Computed values

At the DFT (r2SCAN) level, calcium fluoride [Fm3̄m] (+4.5% shear deformation between [001] and [110]) shows an electron effective mass of 0.56 m_e. According to revPBE+D3(BJ), ordered Cd₀.₂₅Zn₀.₇₅F₂ [C2/m] has an electron effective mass of 0.44 m_e. According to LAK, Y₄AlGaN₆ [Cm] has an electron effective mass of 0.33 m_e. At the DFT-PBE level, ordered Cd₀.₅Zn₀.₅Te [P4̄m2] (-0.8% [001] uniaxial strain) shows an electron effective mass of 0.06 m_e. At the DFT-PBE level, cubic lanthanum aluminate [Pm3̄m] ((001) biaxial strain, ε = +1.6%) shows an electron effective mass of 0.55 m_e. According to DFT-PBEsol, OII-hafnium oxide (under 3 GPa) has an electron effective mass of 0.84 m_e. At the DFT (LDA) level, GeBiSb₃S₇ [P3m1] shows an electron effective mass of 0.20 m_e. At the DFT-PBE level, BeSc₂P₂S [P6̄m2] (under 1.5 GPa) shows an electron effective mass of 0.59 m_e. According to GFN1-xTB (tight binding), WMoS₂Se₂ [Pm] ((001) biaxial strain, ε = -4.5%) (remark: doubtful: it relaxed to a cell whose proportions differ from the given one's by over 8%) has an electron effective mass of 0.54 m_e. According to DFT-PBE, CaFCl [P6₃/mmc] (+0.75% [11̄00] uniaxial strain) has an electron effective mass of 0.56 m_e. At the DFT-PBEsol level, BeHgZn₆S₈ [P3m1] shows an electron effective mass of 0.20 m_e. According to DFT (r2SCAN), SnSi₅C₆ [Cm] has an electron effective mass of 0.30 m_e. According to DFT-PBE, Bi₂OSeCl₂ [P4̄m2] has an electron effective mass of 0.29 m_e. At the DFT-PBEsol level, HfGeSi₄N₈ [I4̄] (+1.5% [001] uniaxial strain) shows an electron effective mass of 0.50 m_e. At the rSCAN level, scandium aluminate [Cm] (remark: doubtful) shows an electron effective mass of 1.66 m_e. According to mBJ, CaIn₂ZrO₆ [R32] has an electron effective mass of 1.18 m_e. According to DFT (r2SCAN), InGa₂Al₃P₆ [Pm] (remark: doubtful) has an electron effective mass of 0.35 m_e. At the DFT (r2SCAN) level, NaCuH₂S₂ [Pccm] ((010) biaxial strain, ε = -1%) shows an electron effective mass of 0.43 m_e. At the DFT-PBEsol level, BaSnN₂C₂S₂Cl₂ [Pm] ((001) biaxial strain, ε = +1.6%) shows an electron effective mass of 0.87 m_e. According to DFT-PBE, Mg2ZrTiS6 [R3] has an electron effective mass of 1.39 m_e. At the DFT-PBEsol level, Sc₂TiSiO₇ [Cm] (+0.5% [100] uniaxial strain) (remark: doubtful) shows an electron effective mass of 3.17 m_e. According to DFT (r2SCAN), ordered Sn₀.₁₂₅Si₀.₈₇₅C [P3m1] (under biaxial strain of +2.4% in the (0001) plane, other dimensions fixed) has an electron effective mass of 0.38 m_e. According to DFT (r2SCAN), ScGe₂TaO₆ [Amm2] has an electron effective mass of 0.57 m_e. At the GLLB-SC level, GeBi₂Sb₂Te₇ [P3m1] shows an electron effective mass of 0.14 m_e. According to SCAN, ordered Cs₀.₅Na₀.₅Cl [Cmcm] has an electron effective mass of 0.43 m_e. According to revPBE+D3(BJ), SnO [Pmn21] (-2% uniaxial strain along [001]) (remark: doubtful: it relaxed to a cell whose proportions differ from the given one's by over 8%) has an electron effective mass of 0.27 m_e. According to optB86b-vdW, HgZnSiSe₂S₂ [P4̄] ((110) biaxial strain, ε = -3%) has an electron effective mass of 0.17 m_e. At the DFT-PBE level, tantalum pentoxide [Cm] (-0.8% [001] uniaxial strain) shows an electron effective mass of 2.30 m_e. According to GLLB-SC, ordered GaP₀.₅As₀.₅ [P3m1] has an electron effective mass of 0.18 m_e. According to PBEsol+D3, ordered Ga₀.₅Al₀.₅N [P3m1] (-1% [11̄00] uniaxial strain) has an electron effective mass of 0.23 m_e. According to DFT-PBE, chalcopyrite copper aluminum disulfide (+4.5% [100] uniaxial strain) has an electron effective mass of 0.20 m_e. When unstrained CuAlS2 (I-42d) is measured, the electron mass is 0.12 m_e (single crystal, exciton reflectivity analysis). At the r2SCAN+rVV10 level, Mg3SSeTe [P3m1] shows an electron effective mass of 0.23 m_e.